DFT results

Crystal	Space group	System	Method	Result
sapphire (Al2O3)	-	C_O–Ca_Al pair, C1 geometry, q = +1	HSE06 at r²SCAN's lattice	mean bond length d_C–O from the defect C to its 2 nearest O atoms (80-atom host supercell, 1×1×1 k-mesh) 1.511 angstrom
monoclinic ZrO2	P21/c	C on O's site next to Ti on Zr's site, charge +2, at a 3-fold site of O, C1 symmetry	HSE06 at r²SCAN's lattice	average distance between the defect C atom and 2 neighboring O atoms 1.453 angstrom